Relaxed structures from a DFT study of the aqueous cleavage of the Si-O bond of Si(OH)2-O in the ring Si(OH)2O(SiH2O)3 (a cluster model of SiO2) by HF2⁻ with NH4⁺; 3 further explicit waters, its parts already together

They can include metastable forms and fragments. Learned potentials proposed many of the starting structures.

The reactants' complex (2 F, 19 H, 1 N, 9 O and 4 Si atoms, singlet), relaxed in B3LYP-D4 in a continuum of water:
35
pbc="F F F"
O -0.251 -0.575 1.58
Si -0.5 -1.753 0.479
O -1.91 -2.531 0.654
O -0.417 -1.125 -1.03
Si 0.581 -0.556 -2.195
O 2.099 -0.407 -1.573
Si 3.461 -1.26 -1.217
O 3.227 -2.109 0.16
Si 2.271 -3.057 1.095
O 0.7 -2.832 0.684
F -3.813 0.892 -0.032
F -3.988 -1.355 -0.428
N 1.55 1.568 0.963
O -0.626 3.264 0.546
O -2.247 2.517 -1.489
O -2.042 1.3 1.965
H -0.973 0.111 1.748
H -2.722 -2.129 0.251
H 0.125 0.785 -2.602
H 0.604 -1.509 -3.322
H 4.547 -0.292 -0.982
H 3.755 -2.188 -2.328
H 2.485 -2.667 2.502
H 2.597 -4.474 0.852
H -3.911 -0.277 -0.247
H 2.074 1.377 0.103
H 1.061 0.703 1.272
H 2.197 1.888 1.691
H 0.822 2.3 0.777
H -1.174 3.069 -0.261
H -0.651 4.224 0.67
H -1.787 2.002 -2.169
H -2.835 1.872 -1.027
H -1.562 2.083 1.615
H -2.748 1.14 1.295

The products' complex (2 F, 19 H, 1 N, 9 O and 4 Si atoms, singlet), relaxed in B3LYP-D4 in a continuum of water:
35
pbc="F F F"
O -2.905 -0.056 -0.086
Si -2.257 -1.103 -1.13
O -1.578 -0.353 -2.394
O -1.248 -2.15 -0.432
Si 0.11 -2.939 0.003
O 1.073 -1.934 0.886
Si 1.393 -1.496 2.445
O 0.186 -0.571 3.028
Si -0.835 0.713 2.98
O -1.138 1.19 1.439
F -3.509 -1.957 -1.669
F 0.662 2.158 -0.032
N -0.996 2.429 -2.1
O 2.515 2.464 1.882
O 0.837 -0.817 -3.196
O 2.052 0.096 -0.969
H -2.278 0.46 0.493
H -0.66 -0.616 -2.736
H -0.276 -4.095 0.836
H 0.864 -3.326 -1.203
H 1.483 -2.71 3.28
H 2.654 -0.731 2.412
H -2.13 0.287 3.545
H -0.221 1.81 3.758
H -0.406 1.589 0.863
H -0.31 2.403 -1.299
H -1.301 1.454 -2.303
H -0.553 2.832 -2.932
H -1.809 2.999 -1.846
H 2.923 1.589 1.957
H 1.849 2.365 1.161
H 1.07 -1.755 -3.283
H 1.341 -0.493 -2.399
H 1.535 0.873 -0.639
H 1.865 -0.605 -0.319

An intermediate (2 F, 19 H, 1 N, 9 O and 4 Si atoms, singlet), relaxed in B3LYP-D4 in a continuum of water:
35
pbc="F F F"
O -0.875 -1.38 -0.475
Si 0.533 -0.437 -0.898
O 1.483 -1.754 -0.468
O -0.061 -0.129 -2.427
Si 0.449 0.787 -3.682
O 0.684 2.352 -3.234
Si 1.533 3.341 -2.242
O 1.054 3.162 -0.685
Si 1.023 2.142 0.6
O 0.209 0.752 0.253
F 2.014 0.428 -1.33
F -1.165 -3.446 0.608
N -0.928 -1.977 2.965
O -2.003 0.451 1.902
O -3.304 -0.12 -0.463
O 1.812 -1.71 2.341
H -1.757 -0.949 -0.577
H 2.419 -1.627 -0.681
H 1.7 0.251 -4.259
H -0.633 0.79 -4.686
H 2.979 3.064 -2.363
H 1.214 4.727 -2.633
H 0.243 2.812 1.66
H 2.398 1.861 1.058
H -0.998 -2.503 0.094
H -1.395 -1.076 2.729
H -1.193 -2.283 3.906
H 0.108 -1.856 2.894
H -1.198 -2.686 2.259
H -2.095 1.258 2.432
H -1.209 0.594 1.335
H -3.09 0.154 0.458
H -4.048 -0.735 -0.381
H 1.729 -1.807 1.366
H 2.369 -2.452 2.622

An intermediate (2 F, 19 H, 1 N, 9 O and 4 Si atoms, singlet), relaxed in B3LYP-D4 in a continuum of water:
35
pbc="F F F"
O -1.935 -1.975 0.265
Si -0.682 -1.164 -0.454
O -0.888 0.074 -1.513
O 0.835 -1.362 0.176
Si 1.513 -1.848 1.584
O 0.435 -2.699 2.478
Si -0.991 -2.766 3.281
O -1.75 -1.313 3.23
Si -2.146 -0.044 2.272
O -1.036 0.124 1.043
F -0.479 -2.286 -1.684
F 0.473 1.976 1.194
N 2.332 1.308 -0.631
O 0.295 0.318 -3.949
O 1.216 2.638 -2.875
O -0.883 2.74 -0.998
H -2.175 -2.818 -0.146
H -0.988 1.016 -1.222
H 2.646 -2.74 1.272
H 1.957 -0.662 2.346
H -1.834 -3.813 2.674
H -0.713 -3.06 4.701
H -3.509 -0.203 1.74
H -2.029 1.182 3.087
H -0.345 0.948 1.13
H 3.305 1.519 -0.391
H 1.688 1.59 0.151
H 2.233 0.3 -0.792
H 2.056 1.827 -1.495
H -0.39 0.377 -4.632
H -0.191 0.132 -3.108
H 1.637 3.265 -3.482
H 0.916 1.869 -3.424
H -0.188 2.891 -1.674
H -0.388 2.66 -0.152
